{"compound": "Y3Pd4", "space_group": "R-3", "system": "(10-11) surface, ending in half a plane of Pd over Pd and Y", "method": "r2SCAN", "average surface stress (f_xx + f_yy)/2 (positive in tension) [N/m]": 1.4}
{"compound": "CdZnS2", "space_group": "P-4m2", "system": "(001) surface, ending in half a plane of Zn over S", "method": "r2SCAN", "average surface stress (f_xx + f_yy)/2 (positive in tension) [N/m]": -0.4}
{"compound": "trigonal Al1 F6 In1 Mg1(0001) surface", "space_group": "P312, #149", "system": "terminated by half a plane of In, with 3 F beneath", "method": "r2SCAN", "average surface stress (f_xx + f_yy)/2 (positive in tension) [N/m]": 0.1}
{"compound": "fluorite-type purple plague(110) surface", "system": "terminated by half a plane of AuAl2, with AuAl2 beneath", "method": "r2SCAN", "average surface stress (f_xx + f_yy)/2 (positive in tension) [N/m]": 0.3}
{"compound": "rhombohedral Au2 Ba3(0001) surface", "space_group": "R-3, #148", "system": "terminated by half a plane of Ba, with 3 Ba beneath", "method": "r2SCAN", "average surface stress (f_xx + f_yy)/2 (positive in tension) [N/m]": 0.5}
{"compound": "Sc2Al", "space_group": "P63/mmc", "system": "(11-20) surface, ending in Sc2Al over Sc2Al", "method": "r2SCAN", "average surface stress (f_xx + f_yy)/2 (positive in tension) [N/m]": 1.3}
{"compound": "orthorhombic Co1 Sn1 Tm1(100) surface", "space_group": "Pnma, #62", "system": "Tm-terminated, with Co beneath", "method": "r2SCAN", "average surface stress (f_xx + f_yy)/2 (positive in tension) [N/m]": 1.0}
{"compound": "triclinic Ge1 Ni8 Si7(001) surface", "space_group": "P-1, #2", "system": "Ni4GeSi3-terminated, with Ni4Si4 beneath", "method": "r2SCAN", "average surface stress (f_xx + f_yy)/2 (positive in tension) [N/m]": 0.1}
{"compound": "A15 Nb3Si(211) surface", "system": "Nb-terminated, with NbSi beneath", "method": "r2SCAN", "average surface stress (f_xx + f_yy)/2 (positive in tension) [N/m]": 1.9}
{"compound": "monoclinic Cr2 Cu1 Ni1 O8(112) surface", "space_group": "C2/m, #12", "system": "O-terminated, with 2 O beneath", "method": "r2SCAN+U", "average surface stress (f_xx + f_yy)/2 (positive in tension) [N/m]": 1.0}
{"compound": "NdPdSn", "space_group": "Pnma", "system": "(001) surface, ending in Nd over PdSn", "method": "r2SCAN", "average surface stress (f_xx + f_yy)/2 (positive in tension) [N/m]": 1.5}
{"compound": "hexagonal B4 Rh5(10-10) surface", "space_group": "P63/mmc, #194", "system": "terminated by Rh (out of Rh3B4), with 2 B (out of Rh3B4), half a plane of Rh, Rh3B2 (out of Rh3B4), Rh2B4 (out of Rh3B4) and 4 Rh beneath", "method": "r2SCAN", "average surface stress (f_xx + f_yy)/2 (positive in tension) [N/m]": 2.8}
{"compound": "Zr5Al4", "space_group": "P63/mcm", "system": "(0001) surface, ending in half a plane of Zr2Al over Zr3Al3", "method": "r2SCAN", "average surface stress (f_xx + f_yy)/2 (positive in tension) [N/m]": 1.5}
{"compound": "orthorhombic Cd2 Mg1 S3(110) surface", "space_group": "Cmc21, #36", "system": "MgCdS2-terminated, with Cd2S2 beneath", "method": "r2SCAN", "average surface stress (f_xx + f_yy)/2 (positive in tension) [N/m]": 0.1}
{"compound": "monoclinic Cr2 Fe1 Te4(100) surface", "space_group": "C2/m, #12", "system": "terminated by half a plane of Cr, with 2 Te beneath", "method": "r2SCAN", "average surface stress (f_xx + f_yy)/2 (positive in tension) [N/m]": 0.5}
{"compound": "monoclinic B4 Ba5 F2 O10(100) surface", "space_group": "C2/c, #15", "system": "terminated by half a plane of Ba, with O beneath", "method": "r2SCAN", "average surface stress (f_xx + f_yy)/2 (positive in tension) [N/m]": 0.0}
{"compound": "tetragonal Co1 Pd2 Pt2(101) surface", "space_group": "I4/mmm, #139", "system": "terminated by half a plane of Co, with Pd beneath", "method": "r2SCAN", "average surface stress (f_xx + f_yy)/2 (positive in tension) [N/m]": 2.0}
{"compound": "tetragonal Au1 Pt1 Sn2 Sr1(001) surface", "space_group": "P4/nmm, #129", "system": "terminated by half a plane of Au, with Sn beneath", "method": "r2SCAN", "average surface stress (f_xx + f_yy)/2 (positive in tension) [N/m]": 0.1}
{"compound": "tetragonal Ca4 In1 O5(110) surface", "space_group": "I4/m, #87", "system": "terminated by half a plane of InO, with CaO beneath", "method": "r2SCAN", "average surface stress (f_xx + f_yy)/2 (positive in tension) [N/m]": 1.5}
{"compound": "orthorhombic Cs1 P1 Pb1 Se4(010) surface", "space_group": "Pnma, #62", "system": "terminated by half a plane of Se, with CsPbPSe2 beneath", "method": "r2SCAN+rVV10", "average surface stress (f_xx + f_yy)/2 (positive in tension) [N/m]": -0.1}
{"compound": "La3HfBi5", "space_group": "P63/mcm", "system": "(0001) surface, ending in half a plane of HfBi2 over La3Bi3", "method": "r2SCAN+rVV10", "average surface stress (f_xx + f_yy)/2 (positive in tension) [N/m]": 0.3}
{"compound": "antifluorite potassium hexachloroplatinate(111) surface", "space_group": "Fm-3m, #225", "system": "KCl3-terminated, with Pt beneath", "method": "r2SCAN+rVV10", "average surface stress (f_xx + f_yy)/2 (positive in tension) [N/m]": 0.1}
{"compound": "orthorhombic Ni1 O1 Zr3(001) surface", "space_group": "Cmcm, #63", "system": "terminated by half a plane of O, with Zr beneath", "method": "r2SCAN", "average surface stress (f_xx + f_yy)/2 (positive in tension) [N/m]": 0.1}
{"compound": "hexagonal Li3P", "space_group": "P63/mmc", "system": "(0001) surface, ending in Li over LiP", "method": "r2SCAN", "average surface stress (f_xx + f_yy)/2 (positive in tension) [N/m]": 0.7}